Simulation summary

Within DFT (r2SCAN), an O atom (bonded to 3 Ga; 3.26 Å from the defect) at interstitial H (charge -1; as a hydroxyl; nearest metals Ga at 2.4 Å, Ga at 2.5 Å, Ga at 2.6 Å, Ga at 2.6 Å and Ga at 2.9 Å) in am-Ga2O3 (remark: such values missed their lab check; a learned potential made the glass; metals trap two of the electrons; includes a lasting rearrangement of the glass) is found to have a quadrupole coupling C_Q of ¹⁷O of 3.91 MHz and a field-gradient asymmetry η of 0.66.